We ran revPBE on orthorhombic AlNbO4 in Pbcn and found that its calculated band gap Eg is 2.67 eV.

When cubic Pt3Hg(111) surface in Pm-3m (4.6-Å-thick slab) is calculated with r2SCAN+rVV10, the workfunction is 5.22 eV.

We ran DFT-PBE on a neutral Si vacancy (site 1 of 2) in GeSi3O8 in C2/m (36-atom cell) (remark: doubtful: the moment doesn't fit the electron count, so bands are partly filled on this k-mesh) and found that its calculated max. energy gap near EF is 3.629 eV and its calculated highest occupied to lowest unoccupied eigenvalue gap is 0.000 eV.

We ran DFT (LDA) on a (11-20) film of InGaNAs (approximately 7 Å thick, indexed in the ordered unit cell, with Sb on the outermost As sites) and found that its E_vac − E_CBM is 4.44 eV.

We ran DFT-HSE06 on tetragonal Sr4Hf2ZrTiO12 in P4/m (remark: doubtful: it includes the strain energy of another functional's geometry) and found that its energy of mixing ΔE_mix (reference states: Sr2HfTiO6 and Sr2HfZrO6, both in space group P4/mbm) is 4.780 meV atom⁻¹.

We ran rev-vdW-DF2 on a Mg substitutional on Sn (site 5 of 5) in trigonal Si6GeSn5 in P3m1 (on 1 of 15 sublattice sites) (remark: doubtful) and found that its total spin moment per cell is 0.446 μB and its max. atomic spin moment ms is 0.031 μB.

We ran PW91 on CsPbBrCl2 in P4/mmm and found that its CBM effective mass is 0.23 m_0.

We ran DFT-PBEsol on monoclinic SnGeTe2(010) surface in Cm (8.6-Å-thick slab) and found that its calculated band gap Eg is 0.43 eV.

When monoclinic BeCd4Se2Te3(010) surface in Cm (8.7-Å-thick slab) is calculated with DFT-r2SCAN, the average nearest-neighbor distance is 2.534 Å, the separation of the film's two opposite outermost atomic planes is 7.545 Å and the minimum interatomic distance is 2.138 Å.

When a sheet of 1T-TiSe2 in P-3m1 (3 layers) is calculated with PBE+D3(BJ), the DOS near EF (about ±0.2 eV) is 0.296 states/eV per atom.

When monoclinic Ge3Sn2SiN8 in Pm is calculated with vdW-DF-C09, the CBM effective mass is 0.22 m_0.

When a Nb substitutional on Pb in trigonal TiPbS2Se2 in P3m1 (on 1 of 4 sublattice sites) is calculated with rev-vdW-DF2 (remark: doubtful), the cell length c is 11.97 Å.

When rhombohedral RbLaCl4(11-20) surface in R-3m (10.2-Å-thick slab) is calculated with DFT-PBE, the surface energy is 0.12 J m⁻².

We ran DFT-PBEsol on B8As4Bi3Sb in I-4m2 (remark: doubtful: it includes the strain energy of another functional's geometry) and found that its energy of mixing ΔE_mix (reference states: B2AsSb and B2AsBi, both in space group P-4m2) is 2.794 meV atom⁻¹.

When the (001) surface of scheelite SrWO4 in I41/a (11.8 Å film) is calculated with DFT (LDA), the calculated band gap Eg is 4.12 eV.

When rhombohedral Mo2AlN3 in R32 is calculated with PET-OMat-S (machine-learned potential), the B0 is 297 GPa.

We ran DFT-PBEsol on O substituting for N in Ti2CN in R-3m (1 in 7) and found that its substitution energy is -1.83 eV.

We ran DFT-r2SCAN on Cu substituting for Ni (site 2 of 2) in ThNi in Pnma (1 in 16) and found that its unit cell dimension a is 14.10 Å, its unit-cell edge length b is 4.266 Å, its cell length c is 5.730 Å, its average of the 9 shortest interatomic distances from the doping site is 2.931 Å and its per-atom volume change ΔV/V0 is 0.126 %.

We ran EAM (force field) on α-Zr(10-10) surface in P63/mmc (13.8-Å-thick slab) and found that its surface energy is 1.54 J m⁻². As measured, Zr (α (hcp), P63/mmc) has a mean surface energy of 1.9 J/m².

We ran PBE+D3(BJ) on monoclinic MoSeS in Pm and found that its energy of mixing ΔE_mix (reference states: MoS2 and MoSe2, both in space group R3m) is 1.706 meV atom⁻¹.

When tetragonal HfZrO4 in P-4m2 is calculated with DFT-PBEsol (remark: doubtful), the hole conductivity effective mass (directional harmonic mean) is 1.259 m_0.

When the (100) surface of Co2ZrSi2 in I4/mmm (7.4 Å film) is calculated with DFT (LDA), the DOS near EF (about ±0.2 eV) is 1.016 states/eV per atom.

We ran DFT (LDA) on orthorhombic PtGe(001) surface (9.3-Å-thick slab) and found that its DOS near EF (about ±0.2 eV) is 0.484 states/eV per atom.

When orthorhombic Y2Sc3AlN6 in Pmmm is calculated with DFT (LDA) (remark: doubtful: it includes the strain energy of another functional's geometry), the heat of formation is -2.00 eV/atom.

We ran DFT-PBE on trigonal In3Ga3SbP5 in P31m (remark: doubtful: it includes the strain energy of another functional's geometry) and found that its heat of formation is -0.25 eV/atom.

When orthorhombic CdAs(001) surface in Pbca (4.1-Å-thick slab) is calculated with DFT (LDA) (remark: doubtful: it includes the strain energy of another functional's geometry), the surface energy is 0.58 J m⁻².

We ran DFT-PBEsol on a Sn substitutional on In (site 3 of 4) in trigonal In2AlP2Sb in P3m1 (on 1 of 12 sublattice sites) (remark: doubtful) and found that its total spin moment per cell is 0.332 μB and its max. atomic spin moment ms is 0.049 μB.

When tetragonal Sn2AsP in P4/mmm is calculated with PET-OMAD-S (machine-learned potential), the mean atomic volume is 22.1 Å3/atom.

When a N substitutional on O (site 2 of 2) in trigonal ScCu2InO4 in P-3m1 (N doping level: 25%) is calculated with HSEsol, the calculated highest occupied to lowest unoccupied eigenvalue gap is 0.000 eV.

We ran DFT (LDA) on a Hf substitutional on Mo in hexagonal MoCrC2 in P63/mmc (on 1 of 8 sublattice sites) (remark: doubtful: it includes the strain energy of another functional's geometry) and found that its substitution energy is 0.34 eV.

When tetragonal In5P3Bi2 in I-4m2 is calculated with DFT-PBEsol (remark: doubtful), the DOS near EF (about ±0.2 eV) is 0.038 states/eV per atom.

We ran DFT-PBEsol on a neutral native Al interstitial in trigonal GaAlBi2 in P3m1 (36-site supercell, all Δμ = 0 relative to the elemental phases) and found that its ΔEf is 1.13 eV.